1. Nb3TaB3C (Cm, No. 8): N12 V/N 11 Å3/atom
2. Ag2Hg2P2Se3S5 (P1): PBEsol V/N 22 Å3/atom
3. Sn2SiC (P3m1), +1% uniaxial strain along [0001]: HSE06 V/N 21 Å3/atom
4. ZnHg2BeTe4 (Pmm2, No. 25): MACE-MPA-0 (machine-learned potential) V/N 31 Å3/atom
5. AlCuHf2 (Amm2, No. 38): r2SCAN V/N 18 Å3/atom
6. AuAs (Cmcm, No. 63): r2SCAN V/N 22 Å3/atom
7. V3Ta3CN2 (P3m1, No. 156): HSE06 V/N 12 Å3/atom
8. Ga6PAs4Sb (Pmm2, No. 25): PBEsol V/N 23 Å3/atom